First-principles data

Crystal & Case & Method & Remark & ΔE$_B$(In 1s, initial state) with respect to the pristine-film In average [eV] & Initial-state indium 1s core-electron binding energy minus that of the same atom without the defect [eV] \\
\hline
a-InZnO (In:Zn = 1:2) & In atom (bonded to 6 O; 3.37 Å from the defect) at interstitial H (charge +1; as a hydroxyl; nearest metals Zn at 2.4 Å, Zn at 2.5 Å, Zn at 2.6 Å, Zn at 2.7 Å and In at 2.7 Å) & r²SCAN & not checked against measurements; a learned potential made the glass; without the cell's charged background, about 0.2 eV higher per unit of positive charge; with the core hole its sign may differ & -0.30 & 0.01 \\
a-InGaO (In:Ga = 3:1) & In atom (with a share of the trapped electrons; neighbours O at 2.13, 2.14 and 2.24 Å; nearest metal In at 2.78 Å; 1.3 Å from the defect) at an O vacancy with one H 2.3 Å away (charge -1; as H on metal; the missing O was bonded to 3 In; the metals nearest to the vacant site are In at 1.3 Å, In at 2.0 Å, In at 2.5 Å, In at 3.7 Å and In at 3.8 Å) & r²SCAN & not checked against measurements; a learned potential made the glass; the structure isn't a minimum in HSE06; it may ionize in a larger cell; metals trap two of the electrons, and in HSE06 such forms are almost never as stable as charge +1; without the cell's charged background, about 0.2 eV higher per unit of positive charge; with the core hole its sign may differ & 0.40 & 0.72 \\
amorphous In-Ga-Zn oxide (In:Ga:Zn = 4:1:1) & In atom (with a share of the trapped electrons; neighbours O at 2.13, 2.17, 2.22, 2.32 and 2.41 Å; nearest metal In at 2.89 Å; 2.69 Å from the defect) at interstitial H (charge -1; as a hydroxyl; nearest metals In at 2.6 Å, In at 2.7 Å, In at 2.7 Å, In at 2.7 Å and In at 2.7 Å) & r²SCAN & not checked against measurements; a learned potential made the glass; the structure isn't a minimum in HSE06; it may ionize in a larger cell; metals trap two of the electrons, and in HSE06 such forms are almost never as stable as charge +1; without the cell's charged background, about 0.2 eV higher per unit of positive charge; with the core hole its sign may differ & 0.41 & 0.35 \\
a-InGaZnO (In:Ga:Zn = 3:1:1) & In atom (bonded to 6 O; 3.51 Å from the defect) at an O vacancy holding one H (charge +1; as H on metal; the missing O was bonded to 3 In and 1 Zn; nearest metals In at 2.1 Å, In at 2.2 Å, Zn at 2.2 Å, In at 2.4 Å and Ga at 2.9 Å) & r²SCAN & not checked against measurements; a learned potential made the glass; without the cell's charged background, about 0.2 eV higher per unit of positive charge; with the core hole its sign may differ & 0.52 & 0.14 \\
a-InGaO (In:Ga = 2:1) & In atom (bonded to 6 O; to 5 O without the defect; 2.65 Å from the defect) at interstitial H (charge +1; as a hydroxyl; nearest metals In at 2.5 Å, In at 2.6 Å, In at 2.8 Å, Ga at 2.9 Å and In at 3.0 Å) & r²SCAN & not checked against measurements; a learned potential made the glass; includes a lasting rearrangement of the glass; without the cell's charged background, about 0.2 eV higher per unit of positive charge; with the core hole its sign may differ & -0.16 & 0.00 \\
a-InGaZnO (In:Ga:Zn = 2:1:3) & In atom (neighbours O at 2.10, 2.11, 2.15, 2.27 and 2.41 Å; H at 1.90 Å; nearest metal In at 3.17 Å; 1.9 Å from the defect) at an O vacancy holding one H (charge -1; as H on metal; the missing O was bonded to 2 In and 2 Zn; nearest metals In at 2.2 Å, In at 2.3 Å, Zn at 2.4 Å, Ga at 2.9 Å and Zn at 3.0 Å) & r²SCAN & not checked against measurements; a learned potential made the glass; it may ionize in a larger cell; metals trap two of the electrons, and in HSE06 such forms are almost never as stable as charge +1; without the cell's charged background, about 0.2 eV higher per unit of positive charge; with the core hole its sign may differ & -0.18 & 0.12 \\
a-InGaO (In:Ga = 1:1) & In atom (neighbours O at 2.07, 2.12, 2.16, 2.33 and 2.40 Å; H at 1.81 Å; nearest metal Ga at 3.01 Å; 1.81 Å from the defect) at an O vacancy holding one H (charge -1; as H on metal; the missing O was bonded to 2 In and 1 Ga; nearest metals Ga at 1.5 Å, In at 1.8 Å, In at 2.3 Å, Ga at 3.0 Å and Ga at 3.3 Å) & r²SCAN & not checked against measurements; a learned potential made the glass; it may ionize in a larger cell; metals trap two of the electrons, and in HSE06 such forms are almost never as stable as charge +1; without the cell's charged background, about 0.2 eV higher per unit of positive charge; with the core hole its sign may differ & -0.41 & -0.37 \\
amorphous In-Ga-Zn oxide (In:Ga:Zn = 3:2:1) & In atom (bonded to 6 O; 3.78 Å from the defect) at interstitial H (charge -1; as H on metal; nearest metals In at 1.8 Å, In at 2.2 Å, Ga at 3.0 Å, Zn at 3.6 Å and In at 3.7 Å) & r²SCAN & not checked against measurements; a learned potential made the glass; usually not the lowest form at this charge; includes a lasting rearrangement of the glass; without the cell's charged background, about 0.2 eV higher per unit of positive charge; with the core hole its sign may differ & 0.40 & 0.01 \\
amorphous In-Zn oxide (In:Zn = 5:1) & In atom (bonded to 6 O; 3.99 Å from the defect) at an O vacancy holding one H (charge -1; as H on metal; the missing O was bonded to 4 In; nearest metals In at 1.9 Å, In at 2.0 Å, In at 2.3 Å, In at 2.9 Å and Zn at 3.7 Å) & r²SCAN & not checked against measurements; a learned potential made the glass; it may ionize in a larger cell; metals trap two of the electrons, and in HSE06 such forms are almost never as stable as charge +1; without the cell's charged background, about 0.2 eV higher per unit of positive charge; with the core hole its sign may differ & -0.71 & -0.09 \\
a-InGaZnO$_4$ (low density, 5.24 g/cc) & In atom (bonded to 5 O; 3.12 Å from the defect) at interstitial H (charge +1; as a hydroxyl; nearest metals Ga at 2.4 Å, Ga at 2.6 Å, In at 2.8 Å, In at 3.1 Å and Zn at 3.3 Å) & r²SCAN & not checked against measurements; a learned potential made the glass; includes a lasting rearrangement of the glass; without the cell's charged background, about 0.2 eV higher per unit of positive charge; with the core hole its sign may differ & -0.21 & 0.29 \\
a-InGaZnO (In:Ga:Zn = 10:1:1) & In atom (bonded to 6 O; 3.68 Å from the defect) at an O vacancy holding one H (charge -1; as H on metal; the missing O was bonded to 3 In; nearest metals In at 1.8 Å, In at 2.2 Å, In at 2.2 Å, In at 2.9 Å and In at 3.6 Å) & r²SCAN & not checked against measurements; a learned potential made the glass; it may ionize in a larger cell; metals trap two of the electrons, and in HSE06 such forms are almost never as stable as charge +1; without the cell's charged background, about 0.2 eV higher per unit of positive charge; with the core hole its sign may differ & -0.35 & -0.36 \\
a-InGaO (In:Ga = 1:2) & In atom (bonded to 5 O; to 6 O without the defect; 3.32 Å from the defect) at an O vacancy (charge 0; the missing O was bonded to 1 In and 2 Ga; nearest metals In at 1.7 Å, Ga at 1.8 Å, Ga at 2.8 Å, Ga at 3.1 Å and In at 3.3 Å) & r²SCAN & not checked against measurements; a learned potential made the glass; includes a lasting rearrangement of the glass; with the core hole its sign may differ & -0.19 & -0.36 \\
a-InGaZnO (In:Ga:Zn = 2:3:1) & In atom (with a share of the trapped electrons; neighbours O at 2.09, 2.13, 2.15 and 2.62 Å; nearest metal In at 2.88 Å; 3.48 Å from the defect) at interstitial H (charge -1; as a hydroxyl; nearest metals Ga at 2.5 Å, In at 2.6 Å, In at 2.7 Å, In at 3.0 Å and In at 3.2 Å) & r²SCAN & not checked against measurements; a learned potential made the glass; it may ionize in a larger cell; metals trap two of the electrons, and in HSE06 such forms are almost never as stable as charge +1; without the cell's charged background, about 0.2 eV higher per unit of positive charge; with the core hole its sign may differ & 0.18 & -0.09 \\
a-InZnO (In:Zn = 2:1) & In atom (bonded to 5 O; 3.45 Å from the defect) at an O vacancy (charge +2; the missing O was bonded to 1 In and 3 Zn; nearest metals Zn at 1.8 Å, Zn at 2.0 Å, In at 2.7 Å, Zn at 2.7 Å and In at 3.3 Å) & r²SCAN & not checked against measurements; a learned potential made the glass; without the cell's charged background, about 0.2 eV higher per unit of positive charge; with the core hole its sign may differ & 0.16 & -0.02 \\
a-InGaO (In:Ga = 1:5) & In atom (bonded to 6 O; 3.67 Å from the defect) at an O vacancy holding two H (charge 0; as two H on metals; the missing O was bonded to 3 Ga; nearest metals Ga at 2.0 Å, Ga at 2.1 Å, Ga at 2.5 Å, Ga at 3.4 Å and In at 3.5 Å) & r²SCAN & not checked against measurements; a learned potential made the glass; with the core hole its sign may differ & 0.04 & -0.02 \\
a-InGaZnO (In:Ga:Zn = 1:4:1) & In atom (bonded to 5 O; 2.31 Å from the defect) at an O vacancy (charge +2; the missing O was bonded to 2 In and 1 Ga; nearest metals In at 2.3 Å, Ga at 2.7 Å, In at 2.8 Å, Ga at 3.1 Å and Ga at 3.3 Å) & r²SCAN & not checked against measurements; a learned potential made the glass; without the cell's charged background, about 0.2 eV higher per unit of positive charge; with the core hole its sign may differ & -0.04 & -0.09 \\
non-crystalline In$_2$O$_3$ & In atom (bonded to 4 O; to 5 O without the defect; 3.34 Å from the defect) at two interstitial H from a split H2 (charge 0; as one H on metal and a hydroxyl; the metals nearest to either H are In at 1.7 Å, In at 2.7 Å, In at 2.8 Å, In at 2.9 Å and In at 3.2 Å) & r²SCAN & not checked against measurements; a learned potential made the glass; includes a lasting rearrangement of the glass; with the core hole its sign may differ & 0.60 & 0.03 \\
a-InZnO (In:Zn = 1:1) & In atom (with a share of the trapped electrons; neighbours O at 2.14, 2.14, 2.22 and 2.52 Å; nearest metal Zn at 2.61 Å; 2.33 Å from the defect) at an O vacancy holding one H (charge -1; as H on metal; the missing O was bonded to 3 In; nearest metals In at 2.1 Å, In at 2.2 Å, In at 2.3 Å, Zn at 3.1 Å and Zn at 3.2 Å) & r²SCAN & not checked against measurements; a learned potential made the glass; it may ionize in a larger cell; metals trap two of the electrons, and in HSE06 such forms are almost never as stable as charge +1; without the cell's charged background, about 0.2 eV higher per unit of positive charge; with the core hole its sign may differ & 0.13 & -0.22 \\